compound  space group  functional  mass that the first step takes up as Mg [%]
cesium carbide CsC$_9$  #191  r2SCAN  6.7
strontium tantalum nitride SrTaN$_2$  #166  r2SCAN  1.6
Ba$_4$PdN$_2$Br  #166  r²SCAN+rVV10  1.3
CsY$_3$ThCoNi$_2$C$_9$  #31  r2SCAN  38.9
titanium tungsten oxide Ti$_3$WO  #221  r2SCAN  0.6
LuB3  Pbam  r2SCAN  23.4
yttrium scandium boride YSc$_2$B$_6$  #191  r2SCAN  4.5
yttrium tantalum nitride YTaN$_2$  #194  r²SCAN+rVV10  2.0
intermetallic MoAl$_3$  #71  r2SCAN  68.7
KY4CoNi2C9  Pmn21  r2SCAN  52.5